Computed values

We ran crystal optics for second-harmonic generation (r2SCAN+rVV10's bands, shifted to HSE06's gap) on La4Be5B11O27F [P1] (wavelength: 1064) and found that its walk-off angle ρ for the best phase-matched direction at 1064 nm is 0.5 °, its optical anisotropy Δn (1064 nm) is 0.024 and its short-wavelength phase-matching limit of the SHG output is 403 nm.